Task: estimate the r²SCAN result for nitrogen impurity at the (101̄2)[12̄10] symmetric tilt boundary in hexagonal close-packed ruthenium (lowest-energy interstitial site, one solute atom per 0.69 nm²) (remark: this method missed its lab check).
Answer: solute binding energy relative to an interstitial site in bulk Ru, negative if bound -1.08 eV